Computed values

crystal & symmetry & case & method & remark & result \\
\hline
TaNb$_{2}$VC$_{4}$ & Pmmm, #47 & - & GGA-PBEsol & - & density of states N(E) averaged over approximately E$_{F}$ ± 0.2 eV 0.410 states/eV per atom; Voigt–Reuss–Hill shear modulus 218.9 GPa; E$_{Hill}$ 535.1 GPa; isotropic Poisson ratio (VRH) 0.222; v$_{L}$ (polycrystal) 8.162 km s⁻¹; transverse sound velocity v$_{t}$ of the polycrystalline aggregate 4.878 km s⁻¹ \\
Pt$_{4}$Ti$_{3}$ & I4/mmm, #139 & keeping the Ti$_{3}$Cu$_{4}$ lattice & HISS & - & density of states N(E) averaged over approximately E$_{F}$ ± 0.2 eV 0.582 states/eV per atom \\
VNb$_{2}$HfN$_{4}$ & P3m1, #156 & - & HSE & - & density of states N(E) averaged over approximately E$_{F}$ ± 0.2 eV 0.171 states/eV per atom \\
Ga$_{4}$PAsSb$_{2}$ & R3m, #160 & at 3 GPa & MS-PBEl & - & density of states N(E) averaged over approximately E$_{F}$ ± 0.2 eV 0.022 states/eV per atom \\
AlAgTa & I4mm, #107 & - & GGA-PBEsol & - & density of states N(E) averaged over approximately E$_{F}$ ± 0.2 eV 0.495 states/eV per atom; average electron speed at the Fermi level 3.987 10⁵ m/s; Voigt–Reuss–Hill shear modulus 57.08 GPa; E$_{Hill}$ 152.1 GPa; elastic stiffness coefficient c$_{11}$ 280.8 GPa; elastic stiffness coefficient c$_{12}$ 65.86 GPa \\
YNiCuZn & R3m & - & r²SCAN & - & density of states N(E) averaged over approximately E$_{F}$ ± 0.2 eV 0.543 states/eV per atom; average electron speed at the Fermi level 5.488 10⁵ m/s \\
Co$_{2}$CsP$_{2}$ & I4/mmm, #139 & -0.8% axial strain in the [001] direction & LDA & - & density of states N(E) averaged over approximately E$_{F}$ ± 0.2 eV 0.537 states/eV per atom \\
Zn$_{2}$AuBaSi & I4mm, #107 & - & r²SCAN & - & density of states N(E) averaged over approximately E$_{F}$ ± 0.2 eV 0.346 states/eV per atom \\
CoW & Pmma, #51 & - & HSE & - & density of states N(E) averaged over approximately E$_{F}$ ± 0.2 eV 0.627 states/eV per atom; average electron speed at the Fermi level 5.096 10⁵ m/s \\
Zn3BeN2O & P4/mmm & - & MS1 & doubtful: the cell isn't fully relaxed & density of states N(E) averaged over approximately E$_{F}$ ± 0.2 eV 0.060 states/eV per atom \\
ZnW & P2$_{1}$/m, #11 & - & HSE & - & density of states N(E) averaged over approximately E$_{F}$ ± 0.2 eV 0.252 states/eV per atom \\
RuWVTa & P4mm, #99 & -3% axial strain in the [110] direction & r²SCAN & - & density of states N(E) averaged over approximately E$_{F}$ ± 0.2 eV 0.423 states/eV per atom; average electron speed at the Fermi level 3.627 10⁵ m/s; energy relative to the unstrained structure 11.75 meV/atom; uniaxial stress σ (positive in tension) -8.249 GPa \\
CuAl2-type NiTa$_{2}$ & - & under biaxial strain of -3% in the (001) plane & GGA-PBEsol & - & density of states N(E) averaged over approximately E$_{F}$ ± 0.2 eV 1.085 states/eV per atom; energy relative to the unstrained structure 40.31 meV/atom; mean in-plane stress σ$_{∥}$ (positive = tensile) -14.14 GPa \\
CuAg$_{3}$ & P4/mmm, #123 & - & WC+SOC & - & density of states N(E) averaged over approximately E$_{F}$ ± 0.2 eV 0.274 states/eV per atom; average electron speed at the Fermi level 11.51 10⁵ m/s \\
IrPt7 & Fm-3m & - & r²SCAN & - & density of states N(E) averaged over approximately E$_{F}$ ± 0.2 eV 1.633 states/eV per atom \\
GaCoBa$_{2}$ & R3m, #160 & - & vdW-DF-cx & - & density of states N(E) averaged over approximately E$_{F}$ ± 0.2 eV 1.034 states/eV per atom \\
MoCu & Pmma & on the lattice of MoPt & HSE & - & density of states N(E) averaged over approximately E$_{F}$ ± 0.2 eV 0.564 states/eV per atom; average electron speed at the Fermi level 4.846 10⁵ m/s \\
ZrAg3 & P63/mmc & - & HSE & - & density of states N(E) averaged over approximately E$_{F}$ ± 0.2 eV 0.620 states/eV per atom; elastic stiffness coefficient c$_{11}$ 100.5 GPa; elastic stiffness coefficient c$_{12}$ 129.5 GPa; elastic stiffness coefficient c$_{13}$ 69.74 GPa; elastic stiffness coefficient c$_{33}$ 189.1 GPa; elastic stiffness coefficient c$_{44}$ 38.45 GPa \\
ordered Zr$_{3}$Mo$_{0.5}$W$_{1.5}$ & Amm2, #38 & - & rev-vdW-DF2 & - & density of states N(E) averaged over approximately E$_{F}$ ± 0.2 eV 1.461 states/eV per atom \\
PdPtCo$_{2}$ & P4/mmm, #123 & - & GGA-PBEsol & - & density of states N(E) averaged over approximately E$_{F}$ ± 0.2 eV 1.134 states/eV per atom; average electron speed at the Fermi level 3.434 10⁵ m/s; spin polarisation near the Fermi level -66.24 %; Voigt–Reuss–Hill shear modulus 114.2 GPa; E$_{Hill}$ 294.5 GPa; elastic stiffness coefficient c$_{11}$ 338.0 GPa \\
iridium diboride & Pmmn, #59 & - & HSE & - & density of states N(E) averaged over approximately E$_{F}$ ± 0.2 eV 0.216 states/eV per atom \\
Zn$_{2}$AgAu$_{2}$La & P-3m1, #164 & - & mBEEF & - & density of states N(E) averaged over approximately E$_{F}$ ± 0.2 eV 0.522 states/eV per atom \\
MgSrF2 & R-3m & - & vdW-DF3-opt1 & - & density of states N(E) averaged over approximately E$_{F}$ ± 0.2 eV 0.281 states/eV per atom; average electron speed at the Fermi level 5.721 10⁵ m/s \\
InAuPt$_{2}$ & P4/mmm, #123 & - & r²SCAN+SOC & - & density of states N(E) averaged over approximately E$_{F}$ ± 0.2 eV 0.193 states/eV per atom \\
LiZr$_{2}$Mg$_{2}$ & I4/mmm, #139 & - & GGA-PBEsol & - & density of states N(E) averaged over approximately E$_{F}$ ± 0.2 eV 0.878 states/eV per atom \\
TiNb2Si2 & P4/mbm & - & r²SCAN & - & density of states N(E) averaged over approximately E$_{F}$ ± 0.2 eV 0.254 states/eV per atom \\
Zr$_{4}$N$_{3}$ & I4/mmm, #139 & - & MS2 & - & density of states N(E) averaged over approximately E$_{F}$ ± 0.2 eV 0.483 states/eV per atom \\
W$_{2}$NbTaC$_{3}$ & R3m, #160 & - & r²SCAN & - & density of states N(E) averaged over approximately E$_{F}$ ± 0.2 eV 0.424 states/eV per atom \\
Cu2Al3 & P-3m1 & - & SCAN & - & density of states N(E) averaged over approximately E$_{F}$ ± 0.2 eV 0.225 states/eV per atom \\
CoTiGe & P-62m, #189 & -1.2% axial strain in the [11-20] direction & LDA & - & density of states N(E) averaged over approximately E$_{F}$ ± 0.2 eV 0.883 states/eV per atom; maximum site-projected spin moment 0.003 μ_B \\
Ni7Ag & Fm-3m & - & PBEsol+SOC & - & density of states N(E) averaged over approximately E$_{F}$ ± 0.2 eV 1.531 states/eV per atom; maximum site-projected spin moment 0.621 μ_B; maximum absolute m$_{orb}$ over all atomic sites 0.053 μ_B \\
Ga$_{4}$InN$_{3}$As$_{2}$ & R3m, #160 & - & LDA & - & density of states N(E) averaged over approximately E$_{F}$ ± 0.2 eV 0.121 states/eV per atom \\